{"formula": "Co2Ag3Cu3", "sg": "Amm2", "xc": "SCAN+rVV10", "D(E) averaged from about 0.2 eV below to about 0.2 eV above EF [states/eV per atom]": 0.397, "near-EF spin polarization [%]": -30.20, "maximum local spin moment [Bohr magnetons]": 1.961}
{"formula": "Rh4AuIn3", "sg": "P4/mmm", "xc": "r²SCAN+rVV10", "D(E) averaged from about 0.2 eV below to about 0.2 eV above EF [states/eV per atom]": 0.511}
{"formula": "Co8Ru", "sg": "I4/mmm", "xc": "HSE12s", "remark": "doubtful: the cell isn't fully relaxed", "D(E) averaged from about 0.2 eV below to about 0.2 eV above EF [states/eV per atom]": 0.322, "near-EF spin polarization [%]": -36.67, "maximum local spin moment [Bohr magnetons]": 2.411}
{"formula": "TaCo3Al2", "sg": "P4/mmm", "xc": "r2SCAN meta-GGA", "D(E) averaged from about 0.2 eV below to about 0.2 eV above EF [states/eV per atom]": 0.438}
{"formula": "HfTaGe", "sg": "P4/nmm", "xc": "rSCAN", "D(E) averaged from about 0.2 eV below to about 0.2 eV above EF [states/eV per atom]": 0.335}
{"formula": "LaPd2Sb", "sg": "Fm-3m", "xc": "rSCAN", "D(E) averaged from about 0.2 eV below to about 0.2 eV above EF [states/eV per atom]": 0.318, "average electron speed at the Fermi level [10⁵ m/s]": 5.303}
{"formula": "YTiGe", "sg": "P4/nmm", "xc": "GAM", "D(E) averaged from about 0.2 eV below to about 0.2 eV above EF [states/eV per atom]": 1.133}
{"formula": "MgSc2Ir", "sg": "P4/mmm", "xc": "r²SCAN+SOC", "D(E) averaged from about 0.2 eV below to about 0.2 eV above EF [states/eV per atom]": 0.542}
{"formula": "Nb4InGaC2", "sg": "P-6m2", "xc": "WC", "D(E) averaged from about 0.2 eV below to about 0.2 eV above EF [states/eV per atom]": 0.451}
{"formula": "BaCaFeN2", "sg": "C2/m", "xc": "BEEF-vdW", "D(E) averaged from about 0.2 eV below to about 0.2 eV above EF [states/eV per atom]": 0.257, "near-EF spin polarization [%]": 62.27, "maximum local spin moment [Bohr magnetons]": 1.490}
{"formula": "Cr2PdTe6", "sg": "P-31m", "case": "under uniaxial strain of -0.5% in the [11-20] direction", "xc": "rev-vdW-DF2", "D(E) averaged from about 0.2 eV below to about 0.2 eV above EF [states/eV per atom]": 0.442, "near-EF spin polarization [%]": 34.60, "maximum local spin moment [Bohr magnetons]": 2.683, "energy relative to the unstrained structure [meV per atom]": 0.091, "uniaxial normal stress (compression negative) [GPa]": -0.244}
{"formula": "ordered Ti1.5Hf1.5C2", "sg": "P3m1", "case": "lattice parameters set to Ti3V3C4 values", "xc": "optPBE-vdW", "D(E) averaged from about 0.2 eV below to about 0.2 eV above EF [states/eV per atom]": 0.298}